Calculated properties

1. 4H-SiC (space group P63mc), P on C's site next to a vacancy of C, in its lowest form at each charge: HSE06 (remark: its two charges lie on unlike sites or axes; not checked against measurements) CTL (+2/+1) referenced to the valence band edge, cell volume changed hydrostatically by -1.5% 0.971 eV, CTL (+2/+1) referenced to the valence band edge, cell volume changed hydrostatically by +1.5% 1.010 eV, CTL (+2/+1) referenced to the valence band edge, -2% in-plane biaxial strain on (001) 0.865 eV, CTL (+2/+1) referenced to the valence band edge, +2% in-plane biaxial strain on (001) 0.904 eV, (+2/+1) charge transition level above the VBM at -1% strain under uniaxial stress along [100], most favorable defect orientation 0.900 eV, (+2/+1) charge transition level above the VBM at +1% strain under uniaxial stress along [100], most favorable defect orientation 0.971 eV
2. monoclinic HfO2 (space group P21/c), Mg on Hf's site next to a vacancy of O, in its lowest form at each charge: HSE06 (remark: the supercell may bias an open shell's anisotropy; a doubtful electronic state; its two charges lie on unlike sites or axes; not checked against measurements) CTL (0/-1) referenced to the valence band edge, cell volume changed hydrostatically by -1.5% 4.477 eV, CTL (0/-1) referenced to the valence band edge, cell volume changed hydrostatically by +1.5% 4.451 eV, CTL (0/-1) referenced to the valence band edge, -2% in-plane biaxial strain on (001) 4.545 eV, CTL (0/-1) referenced to the valence band edge, +2% in-plane biaxial strain on (001) 4.434 eV, defect level E(0/-1) − E_v, uniaxially stressed along [100] to -1% strain 4.490 eV, defect level E(0/-1) − E_v, uniaxially stressed along [100] to +1% strain 4.424 eV
3. HfZrO4 (space group Pc), C on O's site next to F on O's site, an ordered alloy, in its lowest form at each charge: HSE06 (remark: its two charges lie on unlike sites or axes; not checked against measurements) CTL (+1/-1) referenced to the valence band edge, cell volume changed hydrostatically by -1.5% 2.901 eV, CTL (+1/-1) referenced to the valence band edge, cell volume changed hydrostatically by +1.5% 2.908 eV, CTL (+1/-1) referenced to the valence band edge, -2% in-plane biaxial strain on (001) 2.923 eV, CTL (+1/-1) referenced to the valence band edge, +2% in-plane biaxial strain on (001) 2.918 eV, defect level E(+1/-1) − E_v, uniaxially stressed along [100] to -1% strain 2.907 eV, defect level E(+1/-1) − E_v, uniaxially stressed along [100] to +1% strain 2.897 eV
4. β-Si3N4 (space group P63/m), Al on Si's site next to a vacancy of N, in its lowest form at each charge: HSE06 (remark: the supercell may bias an open shell's anisotropy; not checked against measurements) CTL (0/-1) referenced to the valence band edge, cell volume changed hydrostatically by -1.5% 3.632 eV, CTL (0/-1) referenced to the valence band edge, cell volume changed hydrostatically by +1.5% 3.530 eV, CTL (0/-1) referenced to the valence band edge, -2% in-plane biaxial strain on (001) 3.779 eV, CTL (0/-1) referenced to the valence band edge, +2% in-plane biaxial strain on (001) 3.419 eV, (0/-1) charge transition level above the VBM at -1% strain under uniaxial stress along [100], most favorable defect orientation 3.565 eV, (0/-1) charge transition level above the VBM at +1% strain under uniaxial stress along [100], most favorable defect orientation 3.478 eV
5. diamond cubic Si, substitutional Mo (MoSi), global-minimum configuration found for each charge state: HSE06 CTL (0/-1) referenced to the valence band edge, cell volume changed hydrostatically by -1.5% 1.081 eV, CTL (0/-1) referenced to the valence band edge, cell volume changed hydrostatically by +1.5% 1.113 eV, (0/-1) charge transition level above the VBM at -1% strain under uniaxial stress along [110], most favorable defect orientation 1.006 eV
6. hexagonal GaN, P incorporated on the N sublattice paired with F at an interstitial site (P_N–F_i), global-minimum configuration found for each charge state: HSE06 (remark: not checked against measurements) CTL (+3/+1) referenced to the valence band edge, cell volume changed hydrostatically by -1.5% 0.936 eV, CTL (+3/+1) referenced to the valence band edge, cell volume changed hydrostatically by +1.5% 1.017 eV, CTL (+3/+1) referenced to the valence band edge, -2% in-plane biaxial strain on (001) 0.693 eV, CTL (+3/+1) referenced to the valence band edge, +2% in-plane biaxial strain on (001) 1.119 eV, (+3/+1) charge transition level above the VBM at -1% strain under uniaxial stress along [100], most favorable defect orientation 0.903 eV, (+3/+1) charge transition level above the VBM at +1% strain under uniaxial stress along [100], most favorable defect orientation 1.015 eV
7. w-AlN, C incorporated on the N sublattice paired with Ge incorporated on the Al sublattice (CN–GeAl), global-minimum configuration found for each charge state: HSE06 (remark: not checked against measurements) CTL (0/-2) referenced to the valence band edge, cell volume changed hydrostatically by -1.5% 5.474 eV, CTL (0/-2) referenced to the valence band edge, cell volume changed hydrostatically by +1.5% 5.313 eV, CTL (0/-2) referenced to the valence band edge, -2% in-plane biaxial strain on (001) 5.632 eV, CTL (0/-2) referenced to the valence band edge, +2% in-plane biaxial strain on (001) 5.115 eV, (0/-2) charge transition level above the VBM at -1% strain under uniaxial stress along [100], most favorable defect orientation 5.440 eV, (0/-2) charge transition level above the VBM at +1% strain under uniaxial stress along [100], most favorable defect orientation 5.336 eV